First-principles data

fcc Ca in Fm-3m by r2SCAN + Boltzmann transport → electron mean free path at 295 K, as ρλ over the phonon-limited resistivity 21.1 nm, current-weighted electron mean free path at 295 K 22.9 nm
C40 TaSi2 in P6222 by r2SCAN + Boltzmann transport (remark: this method missed its lab check) → electron mean free path at 295 K, as ρλ over the phonon-limited resistivity (along a) 5.16 nm, electron mean free path at 295 K, as ρλ over the phonon-limited resistivity (along c) 10.0 nm, current-weighted electron mean free path at 295 K (along a) 6.09 nm, current-weighted electron mean free path at 295 K (along c) 13.4 nm
hexagonal RhB by PBEsol + Boltzmann transport (remark: the same calculation in r2SCAN missed its lab check) → electron mean free path at 295 K, as ρλ over the phonon-limited resistivity (along a) 25.7 nm, electron mean free path at 295 K, as ρλ over the phonon-limited resistivity (along c) 22.7 nm, current-weighted electron mean free path at 295 K (along a) 26.9 nm, current-weighted electron mean free path at 295 K (along c) 23.3 nm
LuNi4B in P6/mmm by RPBE + Boltzmann transport (remark: the same calculation in r2SCAN missed its lab check) → electron mean free path at 295 K, as ρλ over the phonon-limited resistivity (along a) 8.65 nm, electron mean free path at 295 K, as ρλ over the phonon-limited resistivity (along c) 9.03 nm, current-weighted electron mean free path at 295 K (along a) 10.2 nm, current-weighted electron mean free path at 295 K (along c) 9.80 nm
gamma-TiAl in P4/mmm by RPBE + Boltzmann transport (remark: the same calculation in r2SCAN missed its lab check) → electron mean free path at 295 K, as ρλ over the phonon-limited resistivity (along a) 5.16 nm, electron mean free path at 295 K, as ρλ over the phonon-limited resistivity (along c) 3.56 nm, current-weighted electron mean free path at 295 K (along a) 5.53 nm, current-weighted electron mean free path at 295 K (along c) 5.06 nm
AlWB MAB phase by r2SCAN + Boltzmann transport (remark: this method missed its lab check) → electron mean free path at 295 K, as ρλ over the phonon-limited resistivity (along a) 12.0 nm, electron mean free path at 295 K, as ρλ over the phonon-limited resistivity (along b) 9.52 nm, electron mean free path at 295 K, as ρλ over the phonon-limited resistivity (along c) 11.9 nm, current-weighted electron mean free path at 295 K (along a) 13.8 nm, current-weighted electron mean free path at 295 K (along b) 10.5 nm, current-weighted electron mean free path at 295 K (along c) 13.9 nm
AlB2-type MgB2 in P6/mmm by RPBE + Boltzmann transport (remark: the same calculation in r2SCAN missed its lab check) → electron mean free path at 295 K, as ρλ over the phonon-limited resistivity (along a) 12.9 nm, electron mean free path at 295 K, as ρλ over the phonon-limited resistivity (along c) 17.7 nm, current-weighted electron mean free path at 295 K (along a) 17.4 nm, current-weighted electron mean free path at 295 K (along c) 19.6 nm
A15 AlMo3 in Pm-3n by RPBE + Boltzmann transport (remark: the same calculation in r2SCAN missed its lab check) → electron mean free path at 295 K, as ρλ over the phonon-limited resistivity 6.29 nm, current-weighted electron mean free path at 295 K 6.77 nm